DFT results

tetragonal Al₃Co₄Ge (P4/mmm), at a pressure of 10 GPa
functional: PET-OMat-S (machine-learned potential)
atomic volume: 11 Å^3/atom